First-principles data

missing oxygen atom near the interface of o-HfO2(100) on a-SiO2, 0.7 Å into the orthorhombic HfO2 from interface 1 by DFT-r2SCAN (remark: one site in one model; the same calculation in HSE06 missed its lab check) → trap energy above the o-HfO2 valence band maximum, +1/0 transition 4.13 eV